First-principles data

| Formula | System | Functional | Remark | Average V nearest-neighbor distance [Å] | Shortest nearest-neighbour bond length at the vanadium atom [Å] | Longest bond length around V [Å] | Displacement of the V atom from its ideal lattice site [Å] | net magnetic moment per dopant [μ_B] | ⟨dNN⟩ of the replaced atom in the pure host [Å] |
|---|---|---|---|---|---|---|---|---|---|
| V-doped β-Ga2O3 (C2/m, 1.67% of Ga sites substituted, 6.3×10²⁰ cm⁻³) | periodic neutral doping, 6 O neighbour shell, cell fixed at the r2SCAN lattice of the undoped host, local symmetry m | DFT (r2SCAN) | not checked against measurements | 2.022 | 1.943 | 2.091 | 0.02 | 2 | 1.998 |